DFT results

Crystal & Symmetry & Theory & Result \\
\hline
Zr-Mn-Bi compound Zr$_6$MnBi$_2$ & P$\bar{6}$2m & r²SCAN & avg. Bader charge (Zr) 0.90 e; avg. Bader charge (Mn) -2.00 e; avg. Bader charge (Bi) -1.71 e \\
La-Mn-Co compound La$_2$Mn$_2$Co$_{15}$ & R$\bar{3}$m & r²SCAN & NN Co–Co separation 2.37 Å; NN Mn–Mn separation 2.56 Å; minimum La–Co interatomic distance 2.97 Å \\
CsPu(AsO$_4$)$_2$ & P$\bar{3}$ & r²SCAN & μ_Pu 2.78 μ_B \\
rubidium thallium plutonium chloride RbTlPu$_2$Cl$_8$ & P2/m & r²SCAN+rVV10 shifted to the HSE06 gap & threshold energy for direct absorption of 1 per micrometer 5.33 eV; calculated absorption threshold measured from the band-gap energy 1.74 eV; threshold energy for direct absorption of 10 per micrometer 6.03 eV; direct absorption coefficient at 589 nm 0.00 per μm; ideal solar conversion efficiency of a 0.5 micron thick PV cell without phonon-assisted absorption 0.1 % \\
rubidium lanthanum bromide RbLa$_2$Br$_7$ & Cmmm & r²SCAN+rVV10 & energy offset between the first and second valence bands 0.32 eV \\
C10H8CoN2S2 & C2/c & r²SCAN+rVV10 & DOS effective mass m*$_{DOS}$ (holes) 7.5 m_e; effective density of states for holes at room temperature 5.2e+20 cm^-3; ΔE to next VB (same spin) 0.00 eV \\
RaMnSbF & P4/nmm & r²SCAN+rVV10 & E_above_hull 0.0 meV/atom; cohesive energy (E$_{coh}$) 4.24 eV per atom; volumetric mass density 6.83 g cm⁻³; SOC-corrected formation energy -2.031 eV per atom \\
zirconium tantalum boride ZrTaB$_2$ & Amm2 & r²SCAN & spectral reflectance R(λ) at 450 nm 42 %; spectral reflectance R(λ) at 550 nm 47 %; spectral reflectance R(λ) at 633 nm 50 %; spectral reflectance R(λ) at 650 nm 51 % \\
yttrium palladium sulfide Y$_2$PdS & Cmcm & r²SCAN & Y 4d partial density of states at the Fermi level per eV per Y atom 0.67; Pd 4d partial density of states at the Fermi level per eV per Pd atom 0.13; S 3p partial density of states at the Fermi level per eV per S atom 0.059 \\
rubidium bismuth selenide Rb$_8$Bi$_2$Se & Immm & r²SCAN+rVV10 & Rb 4p electron count per atom (filled states) 6.0; Rb 4p-band center vs. VBM (occupied states) -12.45 eV; Bi 6s electron count per atom (filled states) 1.8; Bi 6s-band center vs. VBM (occupied states) -8.94 eV; Bi 6p electron count per atom (filled states) 4.7; Bi 6p-band center vs. VBM (occupied states) -0.38 eV \\
Sr6Lu2Al4O15 & C2 & r²SCAN & average volume per atom 14.1 A^3/atom \\
strontium magnesium germanide SrMg$_4$Ge$_3$ & P4/mmm & r²SCAN & formation energy per atom -0.46 eV per atom \\